First-principles data

1. Zn2Pb2S3Se (P3m1, trigonal): r²SCAN (remark: without LO-TO splitting) highest-frequency Γ mode without LO–TO splitting 309 cm⁻¹
2. NiCo2Si3 (C2/m, monoclinic): PBEsol (remark: without LO-TO splitting) highest-frequency Γ mode without LO–TO splitting 423 cm⁻¹
3. Tl2Fr2I3Br (Pm, monoclinic), +2% uniaxial deformation along [001]: r²SCAN (remark: without LO-TO splitting) highest-frequency Γ mode without LO–TO splitting 73 cm⁻¹
4. PtPdAgSb (F-43m): HSE06 (remark: without LO-TO splitting) highest-frequency Γ mode without LO–TO splitting 151 cm⁻¹
5. Zn3Mg2Se4Te (R3m, rhombohedral), -3.6% uniaxial deformation along [1-100]: HSE06 (remark: without LO-TO splitting) highest-frequency Γ mode without LO–TO splitting 341 cm⁻¹
6. InRh2Sc (Fm-3m, cubic): PBEsol (remark: without LO-TO splitting) highest-frequency Γ mode without LO–TO splitting 234 cm⁻¹
7. Sn4Al2O11 (P-1, triclinic): rVV10 (remark: without LO-TO splitting) highest-frequency Γ mode without LO–TO splitting 974 cm⁻¹
8. AuLaSe2 (Pnnm, orthorhombic): PBEsol (remark: without LO-TO splitting) highest-frequency Γ mode without LO–TO splitting 226 cm⁻¹
9. Hf2InC (R3m): r²SCAN (remark: without LO-TO splitting) highest-frequency Γ mode without LO–TO splitting 600 cm⁻¹
10. AcRbSeTe (R3m, rhombohedral), fixed KAcSeTe cell: r²SCAN (remark: without LO-TO splitting) highest-frequency Γ mode without LO–TO splitting 135 cm⁻¹
11. Sn5Ni4Ge3 (P-43m, cubic), +2.4% uniaxial deformation along [001]: PBEsol (remark: without LO-TO splitting) highest-frequency Γ mode without LO–TO splitting 217 cm⁻¹
12. LiSb3O4Cl2 (Amm2, orthorhombic), +3% (100) biaxial strain, out-of-plane dimension fixed: PBE0 (remark: without LO-TO splitting) highest-frequency Γ mode without LO–TO splitting 585 cm⁻¹